DFT results

formula & case & method & remark & μ_Li (Hirshfeld) [Bohr magnetons] & net spin moment [Bohr magnetons] \\
\hline
Li adatom on suspended graphene with a double vacancy in which 4 of the edge carbons are substituted by N & where the atom settles on the sheet & r²SCAN+rVV10 & the spin state depends on the k-mesh & 0.01 & 0.99 \\